Computed values

Formula, Symmetry, System, Functional, Calculated width of the largest electronic gap close to E_F [eV], Calculated E_LUMO − E_HOMO [eV]
In5Al3As8, "Cm, no. 8", "neutral In-site vacancy (V_In) (site 4 of 5), simulation box of 32 atoms", HSE06 hybrid DFT, 1.010, 0.000